First-principles data

C9H14O5 (space group P21)
functional: r²SCAN + SOC
r²SCAN bandgap including SOC: 4.54 eV